Computed values

At the evGW0@r²SCAN level, Ca5Bi2O2 (P4/mmm) shows a calculated band gap of 2.07 eV.
According to HISS, ZnGaSnBi3 (Imm2) has a calculated band gap of 0.00 eV.